Calculated properties

- pristine Cu(111), reaction C5H7N2* + H2 → IMe + H* at a full inhibitor layer of 1,3-dimethylimidazol-2-ylidene (bound by IMe → C5H7N2* + ½ H2; 3.4 per nm²), 1.48 nm² supercell, gas pressure 10 Pa: transition-state theory on optB88-vdW//r2SCAN+rVV10 (remark: r2SCAN+rVV10 missed its lab check on layers' densities and losses; a higher saddle may lie on the way) Arrhenius activation energy of the surface reaction starting from the adsorbed state at 250 °C 0.99 eV, log10(k/s⁻¹) from the adsorbed state at 250 °C 0.9, decadic logarithm of the reverse reaction rate constant, k in s⁻¹, at 250 °C -1.7, log10 of the probability of reaction per gas-surface collision at 250 °C -11.4
- wurtzite CoO(0001) with 5.7 bridging OH per nm² (a model of cobalt's native oxide), reaction C4H12NOSi* + H2 → C4H13NOSi + H* at a full inhibitor layer of bis(dimethylamino)dimethylsilane (bound by SiMe2(NMe2)2 + H* → SiC4H12N* + C2H7N; 2.8 per nm²), 1.40 nm² cell, gas at 10 Pa: transition-state theory on rev-vdW-DF2//r2SCAN+rVV10 (remark: r2SCAN+rVV10 missed its lab check on layers' densities and losses; this method nearly closes the oxide's gap) Arrhenius activation energy of the surface reaction starting from the adsorbed state at 250 °C 0.57 eV, log10(k/s⁻¹) from the adsorbed state at 250 °C 4.0, decadic logarithm of the reverse reaction rate constant, k in s⁻¹, at 250 °C 12.4, log10 of the probability of reaction per gas-surface collision at 250 °C -7.9
- Si(100)-(2×1), with one H on each dimer atom, carrying the product of Si-H* + Mo(NMe2)4 → Si-Mo(NMe2)3* + HNMe2, reaction Mo(NMe2)3* + H2 → MoH(NMe2)2* + HNMe2, 1.18 nm² supercell, gas pressure 10 Pa: transition-state theory on r2SCAN+rVV10 (remark: not checked against measurements; a lower path may exist; the precursor's own reaction is doubtful) Arrhenius activation energy of the surface reaction starting from the adsorbed state at 250 °C 1.08 eV, log10(A / s⁻¹) for the reaction from the adsorbed state at 250 °C 13.8, log10(k/s⁻¹) from the adsorbed state at 250 °C 3.3, decadic logarithm of the reverse reaction rate constant, k in s⁻¹, at 250 °C 8.3, log10 of the probability of reaction per gas-surface collision at 250 °C -10.7
- non-crystalline HfO2 with 6.7 surface OH groups per square nanometer, reaction O-H* + Hf(NMe2)4 → O-Hf(NMe2)3* + HNMe2 (Hf(NMe2)4 = tetrakis(dimethylamido)hafnium) at a full inhibitor layer of bis(dimethylamino)dimethylsilane (bound by SiMe2(NMe2)2 + H* → SiC4H12N* + C2H7N; 1.7 per nm²), 1.19 nm² supercell, gas pressure 10 Pa: transition-state theory on r2SCAN+rVV10 (remark: not checked against measurements; from a constrained structure, not a true saddle; includes a rearrangement of the surface; one patch of a glass that a learned potential made; the top may be a constrained point on the way into the layer; with estimated vibrations) Arrhenius activation energy of the surface reaction starting from the adsorbed state at 250 °C 0.94 eV, log10(A / s⁻¹) for the reaction from the adsorbed state at 250 °C 8.3, log10(k/s⁻¹) from the adsorbed state at 250 °C -0.8, decadic logarithm of the reverse reaction rate constant, k in s⁻¹, at 250 °C 2.7, log10 of the probability of reaction per gas-surface collision at 250 °C -12.2
- non-crystalline SiO2 with 4.1 surface OH groups per square nanometer, reaction O-H* + Ru(tmm)(CO)3 → O-Ru(CO)3(tmm·H)* (Ru(tmm)(CO)3 = tricarbonyl(trimethylenemethane)ruthenium) at a full inhibitor layer of 1,3-diisopropylimidazol-2-ylidene (bound by IiPr + H* → C9H17N2*; 0.7 per nm²), 1.45 nm² supercell, gas pressure 10 Pa: transition-state theory on r2SCAN+rVV10 (remark: not checked against measurements; one patch of a glass that a learned potential made; the slab has a lower form; with estimated vibrations) Arrhenius activation energy of the surface reaction starting from the adsorbed state at 250 °C 1.01 eV, log10(A / s⁻¹) for the reaction from the adsorbed state at 250 °C 12.7, log10(k/s⁻¹) from the adsorbed state at 250 °C 2.9, decadic logarithm of the reverse reaction rate constant, k in s⁻¹, at 250 °C 2.4, log10 of the forward rate per site in s⁻¹ at 250 °C, ignoring the reverse reaction -5.0
- bare Ru(0001), reaction Ru(tmm)(CO)3 → Ru(tmm)(CO)2* + CO* (Ru(tmm)(CO)3 = tricarbonyl(trimethylenemethane)ruthenium) at a full inhibitor layer of diethyl disulfide (bound by Et2S2 → 2 C2H5S*; 2.5 per nm²), 1.57 nm² cell, gas at 10 Pa: transition-state theory on optB88-vdW//r2SCAN+rVV10 (remark: not checked against measurements; from a constrained structure, not a true saddle; the inhibitors move aside, over an unknown barrier; the top may be a constrained point on the way into the layer; with estimated vibrations) Arrhenius activation energy of the surface reaction starting from the adsorbed state at 250 °C 0.94 eV, log10(k/s⁻¹) from the adsorbed state at 250 °C 3.4, decadic logarithm of the reverse reaction rate constant, k in s⁻¹, at 250 °C -1.5, log10 of the forward rate per site in s⁻¹ at 250 °C, ignoring the reverse reaction -6.1
- pristine cubic TaN(100), distorted, reaction HfCl4 → HfCl3* + Cl* at a full inhibitor layer of (dimethylamino)trimethylsilane (bound by SiMe3(NMe2) → SiC5H14N* + ½ H2; 1.9 per nm²), less one molecule per cell,, 1.54 nm² supercell, gas pressure 10 Pa: transition-state theory on rev-vdW-DF2//r2SCAN+rVV10 (remark: not checked against measurements; its electronic state is in doubt; the ideal slab's distortion is peculiar to this cell; with estimated vibrations) Arrhenius activation energy of the surface reaction starting from the adsorbed state at 250 °C 0.63 eV, log10(k/s⁻¹) from the adsorbed state at 250 °C 7.1, decadic logarithm of the reverse reaction rate constant, k in s⁻¹, at 250 °C 7.0, log10 of the forward rate per site in s⁻¹ at 250 °C, ignoring the reverse reaction 4.1
- amorphous Si3N4 with 4.3 NH2 and 4.3 NH per nm², carrying the product of N-H* + Ru(dmpd)2 → N-Ru(dmpd)* + Hdmpd, reaction Ru(dmpd)* + H2 → RuH* + Hdmpd, 1.16 nm² cell, gas at 10 Pa: transition-state theory on HSE06-D3(BJ)//r2SCAN+rVV10 (remark: not checked against measurements; a spin crossing wasn't calculated; its edge-sharing tetrahedra may be unusually reactive; one patch of a glass that a learned potential made; the precursor's own reaction is doubtful; the saddle covers only part of the step; the slab has a lower form) Arrhenius activation energy of the surface reaction starting from the adsorbed state at 250 °C 0.81 eV, log10(k/s⁻¹) from the adsorbed state at 250 °C 5.8, decadic logarithm of the reverse reaction rate constant, k in s⁻¹, at 250 °C 10.9, log10 of the forward rate per site in s⁻¹ at 250 °C, ignoring the reverse reaction -3.6
- pristine W(110), reaction MoO2(acac)2 → MoO(acac)2* + O* (MoO2(acac)2 = bis(acetylacetonato)dioxomolybdenum) at a full inhibitor layer of (dimethylamino)trimethylsilane (bound by SiMe3(NMe2) → SiC5H14N* + ½ H2; 2.0 per nm²), 1.48 nm² supercell, gas pressure 10 Pa: transition-state theory on r2SCAN+rVV10 (remark: not checked against measurements; the inhibitors move aside, over an unknown barrier; with estimated vibrations) Arrhenius activation energy of the surface reaction starting from the adsorbed state at 250 °C 0.72 eV, log10(A / s⁻¹) for the reaction from the adsorbed state at 250 °C 13.4, log10(k/s⁻¹) from the adsorbed state at 250 °C 6.5, decadic logarithm of the reverse reaction rate constant, k in s⁻¹, at 250 °C 1.0, log10 of the probability of reaction per gas-surface collision at 250 °C 0.0
- OH-terminated a-MoO3 (4.1 OH/nm²) as a model for molybdenum native oxide, reaction [C4H10O3P]* + Ru(tmm)(CO)3 → [C4H10O3P]Ru(tmm)(CO)2* + CO (Ru(tmm)(CO)3 = tricarbonyl(trimethylenemethane)ruthenium) at a full inhibitor layer of butylphosphonic acid (bound by BuPO3H2 + OH* → PC4H10O3* + H2O; 3.4 per nm²), 1.46 nm² supercell, gas pressure 10 Pa: transition-state theory on HSE06-D3(BJ)//r2SCAN+rVV10 (remark: not checked against measurements; an unconfirmed saddle; one patch of a glass that a learned potential made; with estimated vibrations) Arrhenius activation energy of the surface reaction starting from the adsorbed state at 250 °C 1.86 eV, log10(k/s⁻¹) from the adsorbed state at 250 °C -3.9, decadic logarithm of the reverse reaction rate constant, k in s⁻¹, at 250 °C 8.2, log10 of the probability of reaction per gas-surface collision at 250 °C -17.5
- bare Co(0001), reaction Hf(NMe2)4 → C8H23HfN4* + H* (by C-H scission; Hf(NMe2)4 = tetrakis(dimethylamido)hafnium) at a full inhibitor layer of butanal (bound by butanal → C4H7O* + ½ H2; 6.1 per nm²), 1.47 nm² cell, gas at 10 Pa: transition-state theory on r2SCAN+rVV10 (remark: not checked against measurements; a structure isn't fully relaxed; from a constrained structure, not a true saddle; the inhibitors move aside, over an unknown barrier; with estimated vibrations) Arrhenius activation energy of the surface reaction starting from the adsorbed state at 250 °C 5.42 eV, log10(A / s⁻¹) for the reaction from the adsorbed state at 250 °C 9.9, log10(k/s⁻¹) from the adsorbed state at 250 °C -42.3, log10 of the probability of reaction per gas-surface collision at 250 °C -57.0
- clean TiN (100) facet, reaction [I]* + Ru(EtCp)2 → EtCp* + [I]Ru(EtCp)* (Ru(EtCp)2 = bis(ethylcyclopentadienyl)ruthenium) at a full inhibitor layer of iodoethane (bound by EtI → C2H5* + I*; 1.7 per nm²), less one molecule per cell,, 1.78 nm² supercell, gas pressure 10 Pa: transition-state theory on rev-vdW-DF2//r2SCAN+rVV10 (remark: not checked against measurements; with estimated vibrations) Arrhenius activation energy of the surface reaction starting from the adsorbed state at 250 °C 1.85 eV, log10(k/s⁻¹) from the adsorbed state at 250 °C -4.4, decadic logarithm of the reverse reaction rate constant, k in s⁻¹, at 250 °C 5.8, log10 of the forward rate per site in s⁻¹ at 250 °C, ignoring the reverse reaction -6.6